Formula  Space group  Case  Theory  Remark  Result
o-HfO2  No. 29  Cd-for-Hf substitution (CdHf)  r2SCAN with HSE06 band edges  further charges may be stable  N_unpaired (q = 0) 0.00; N_unpaired (q = -1) 1; N_unpaired (q = -2) 0.00
orthorhombic Ca2SnSe3(0 0 1)  No. 71  outermost layer a half-occupied layer of SnSe, subsurface CaSe, from the bulk band edges  r2SCAN+rVV10  -  EA 3.52 eV
tetragonal CdIn2GeAs4(0 0 1)  No. 121  outermost layer a half-occupied layer of In, subsurface 2 As  r2SCAN+rVV10  -  isotropic surface stress f (tensile positive) 0.6 N/m
rhombohedral Pt2SbTe  No. 160  -  r2SCAN+rVV10  -  single-layer strain on separation from the parent crystal 0.6 %; bulk interlayer spacing 6.62 Å; d_min (interlayer, atom to atom) 3.50 Å
monoclinic ZrO2  No. 14  La-H pair (La_{Zr}–H_{i})  HSE06  the host may rearrange around La_Zr–H_i(+2)  net magnetic moment of the defect with charge +2 2 μB
K3P  P63/mmc  (10-10) surface, ending in half a plane of K over K2P  r2SCAN+rVV10  -  γ_surf 0.28 J m⁻²
β-SnS  No. 63  Sn self-interstitial (Sn_{i})  r2SCAN+rVV10 with HSE06 band edges  further charges may be stable; By its imaginary polar vibration the perfect crystal would distort at 0 K, and these numbers are for the undistorted form  (+2/+1) level relative to the valence band maximum 0.56 eV; (+2/+1) level's depth below the conduction band minimum 0.00 eV; (+1/0) level relative to the valence band maximum 0.56 eV; (+1/0) level's depth below the conduction band minimum 0.00 eV
alpha-quartz SiO2  No. 154  S-vacancy pair (SO–VSi)  HSE06  S_O(+2) may not be converged; the host may rearrange around S_O(+2)  complex binding energy (positive if bound) for Fermi level at the valence band maximum 12.84 eV